Formula	Space group	Case	Functional	Remark	Result
amorphous In-Ga-Zn-O (In:Ga:Zn = 3:2:1)	-	In atom (bonded to 5 O; to 6 O without the defect; 2.48 Å from the defect) at an O vacancy (charge +2; the missing O was bonded to 3 In and 1 Ga; nearest metals In at 2.3 Å, In at 2.4 Å, Ga at 2.4 Å, In at 2.5 Å and Ga at 3.7 Å)	DFT (r2SCAN)	such values missed their lab check, which had only other elements; a learned potential made the glass	indium-115 quadrupolar coupling C_Q 277 MHz; ηQ 0.20
hydrogen-passivated (2×1) reconstruction of the silicon (001) surface, outside the reaction site	-	reaction Ga(C2H5)3(g) → Ga(C2H5)2* + C2H5* (dissociative adsorption) at neighbouring atoms of two dimers in one row (bare Si and bare Si), 2.36 nm² surface cell	RPBE//r²SCAN+rVV10	not checked against measurements	precursor-state adsorption energy before reaction (negative = bound) 0.03 eV; E_rxn (product vs. separated reactants) -2.13 eV
adsorbate-free Pt(111)	-	surface Pt atom (bonded to 9 Pt, and to Cl of the adsorbate; level with the adsorbate-free surface's top heavy atom; one of 6 alike) beside the adsorbed product of the step WCl4* → WCl3* + Cl* (earlier: WCl5 dissociates at its bond to Cl), surface concentration Γ = 0.94 nm⁻²	r²SCAN ΔSCF on r²SCAN+rVV10 geometries	its lab check passed, but had no case like this; the program warned about the relaxation's electronic state; the product may have lower forms	Pt 4f7/2 BE (vs. EF, one-point calibration to experiment) 70.94 eV; Pt 4f7/2 binding energy shift relative to the substrate peak -0.12 eV; Pt 4f7/2 XPS shift due to initial-state effects, measured from the substrate's own peak -0.21 eV; ΔBE_final(Pt 4f7/2) vs. substrate peak 0.09 eV
Mo	Im-3m	cleavage along a (100) plane doped with W at Mo sites, W coverage 2.52 atoms nm⁻² or 1 per 4 primitive 1×1 cells, no net cell charge, cleavage through a 1.58 Å interlayer gap	RPBE on rescaled r²SCAN geometries	the same calculation in r2SCAN missed its lab check; may be of another magnetic state	relaxed ΔW_sep per W atom (bulk-to-surface E_seg, negative if embrittling) 0.41 eV; relative change in relaxed cleavage energy compared with the pristine crystal 2.7 %
gaseous VCp(OH)	-	name: (cyclopentadienyl)(hydroxo)vanadium	binary-encounter-Bethe (BEB) theory on Hartree-Fock orbitals with an ωB97M-V threshold	not checked against measurements	rate coefficient for ionization by electron impact (Maxwell–Boltzmann distribution, k_BT_e = 2 eV) 6.6e-16 m³/s; rate coefficient for ionization by electron impact (Maxwell–Boltzmann distribution, k_BT_e = 3 eV) 4.2e-15 m³/s; rate coefficient for ionization by electron impact (Maxwell–Boltzmann distribution, k_BT_e = 5 eV) 2.4e-14 m³/s; rate coefficient for ionization by electron impact (Maxwell–Boltzmann distribution, k_BT_e = 10 eV) 1.1e-13 m³/s
bare InSb(110) surface	-	reaction Al(CH3)3(g) → Al(CH3)2* + CH3* (dissociative adsorption; Al(CH3)2 goes to the Sb atom and CH3 to the In atom) at two bonded surface atoms (bare In and bare Sb), 1.80 nm² surface cell	transition-state theory on RPBE//r²SCAN+rVV10	r2SCAN+rVV10 missed its lab check on barriers	lg(r/s⁻¹) per free surface site, gas → TS, 1 Torr, 300 °C -5.0; lg(r/s⁻¹) per free surface site, gas → TS, 1 Torr, 400 °C -4.2; lg(r/s⁻¹) per free surface site, gas → TS, 1 Torr, 500 °C -3.6
vacant Ga site holding 3 added H near the interface between amorphous SiO2 and the amorphous InGaZnO4 beneath it	-	distance from interface 1 into the amorphous InGaZnO4: 2.6 Å	DFT (r2SCAN)	one site in one model; the glass itself may hold the carrier; includes a wider rearrangement of the stack; the same calculation in HSE06 missed its lab check	ε(+2/0) − E_VBM, a-InGaZnO4 0.07 eV
low-density non-crystalline InGaZnO4 (mass density 4.75 g/cm³)	-	O atom (neighbours In at 2.13 Å (which has 4 O), In at 2.13 Å (5 O), Zn at 2.17 Å (4 O), In at 2.27 Å (5 O); 2.28 Å from the defect) at an O vacancy (charge +2; the missing O was bonded to 3 In and 1 Ga; nearest metals In at 2.4 Å, In at 2.6 Å, Ga at 2.7 Å, In at 3.0 Å and Zn at 3.6 Å), broadened by 1 eV, energy scale aligned to the experimental peak of ZnO	r²SCAN with a full core hole	such values missed their lab check; a learned potential made the glass; the structure isn't a minimum in HSE06; includes a lasting rearrangement of the glass	photon energy at which the O K-edge absorption cross section first reaches 0.25 Mb 531.46 eV; centre of gravity of the oxygen K-edge X-ray absorption spectrum over 528–548 eV 538.10 eV; energy position of peak 1 of 3 in the O K-edge X-ray absorption near-edge structure 532.9 eV; photon energy of O K-edge absorption peak 2 of 3 536.7 eV; position of the 3rd of 3 oxygen K-edge X-ray absorption peaks 540.0 eV